Computed values

DD-RSH-CAM gives a substitutional copper impurity at the aluminum site in ordered Ga0.5Al0.5Sb [No. 115] (atomically ordered alloy) (remark: spin-orbit coupling matters here, and is left out; may be too deep; less sure for a partly filled d or f shell; a charge may not be stable; this method missed its lab check) a charge-state transition level (2-/-) referenced to the VBM of 0.49 eV and a charge-state transition level (2-/-) under the CBM of 0.68 eV.
r2SCAN with HSE06 band edges gives the titanium interstitial in ordered In0.25Al0.75P [No. 215] (atomically ordered alloy) (remark: a lower state may be missing; less sure for a partly filled d or f shell; a charge may not be stable; an unsure finite-size correction; the host's gap may be too narrow) a charge-state transition level (3+/4+) referenced to the VBM of 0.28 eV and a charge-state transition level (3+/4+) under the CBM of 2.12 eV.
dielectric-dependent range-separated hybrid r2SCAN gives CH occupying one Se site in an unsupported 1T-phase HfSe2 monolayer (remark: depends on the cell's size; such values missed their lab check) a charge-state transition level (0/+) referenced to the VBM of 0.29 eV, a charge-state transition level (0/+) under the CBM of 1.76 eV and a (+1/0) charge transition level relative to the vacuum level of -6.20 eV.
HSE06 predicts that O on As's site next to interstitial H in zinc-blende GaAs [F-43m] (net spin 0 μB at charge +2 and 1 μB at charge +1) (remark: one charge is never the lowest (negative U)) has a charge-state transition level (+/2+) referenced to the VBM of 0.57 eV and a charge-state transition level (+/2+) under the CBM of 0.78 eV.
DD-r2SCAN gives a complex of the nitrogen interstitial and the carbon self-interstitial in 4H-SiC [No. 186] (energetically preferred configuration in each charge state) (remark: not checked against measurements) a charge-state transition level (-/+) referenced to the VBM of 2.77 eV, a pressure coefficient of the (+1/-1) charge transition level with respect to the valence band edge of 4 meV/GPa and a pressure coefficient of the energy separation from the (+1/-1) level up to the CBM of -1 meV/GPa.
r2SCAN with HSE06 band edges predicts that Mn on Ga's site in zinc-blende GaP [F-43m] (remark: less sure for a partly filled d or f shell; this method missed its lab check) has a charge-state transition level (-/0) referenced to the VBM of 0.39 eV and a charge-state transition level (-/0) under the CBM of 1.87 eV. Experiment gives GaP (F-43m) a defect level above the valence band of 400 meV (for Mn, acceptor, Ga site).
HSE06 gives a complex of the hydrogen interstitial and substitutional arsenic in C [No. 227] (total magnetic moment 0 μB for q = +2 and 1 μB for q = +1) (remark: the pair isn't bound at some charges) a charge-state transition level (+/2+) referenced to the VBM of 0.70 eV and a charge-state transition level (+/2+) under the CBM of 4.60 eV.
r2SCAN predicts that a complex of the nitrogen interstitial and substitutional carbon in diamond cubic Si (total magnetic moment 0 μB for q = +1 and 1 μB for q = 0) (remark: this method missed its lab check) has a charge-state transition level (0/+) referenced to the VBM of 0.16 eV and a charge-state transition level (0/+) under the CBM of 0.61 eV.
r2SCAN with HSE06 band edges gives the nickel interstitial in hexagonal GeO2 (remark: a lower state may be missing; less sure for a partly filled d or f shell; the host's gap may be too narrow) a charge-state transition level (0/+) referenced to the VBM of 4.71 eV and a charge-state transition level (0/+) under the CBM of 0.78 eV.
HSE06 gives a substitutional ruthenium impurity at the gallium site in CuAu-type In0.5Ga0.5As (total magnetic moment 0 μB for q = +1 and 1 μB for q = 0) a charge-state transition level (0/+) referenced to the VBM of 0.46 eV and a charge-state transition level (0/+) under the CBM of 0.17 eV.
HSE06 predicts that a substitutional zirconium impurity at the zinc site in ordered Mg0.25Zn0.75Se [No. 215] (atomically ordered alloy) (remark: less sure for a partly filled d or f shell; the host's gap may be too narrow) has a charge-state transition level (+/2+) referenced to the VBM of 1.41 eV, a charge-state transition level (+/2+) under the CBM of 1.23 eV, a charge-state transition level (0/+) referenced to the VBM of 2.45 eV and a charge-state transition level (0/+) under the CBM of 0.19 eV.
DD-RSH-CAM predicts that a substitutional calcium impurity at the aluminum site in Al7BN8 [No. 8] (ordered-alloy cell, site 4b, N coordination number 4, mean interatomic distance to these N atoms 1.90 Å) (remark: this method missed its lab check) has a charge-state transition level (2+/3+) referenced to the VBM of 0.67 eV and a charge-state transition level (2+/3+) under the CBM of 5.22 eV.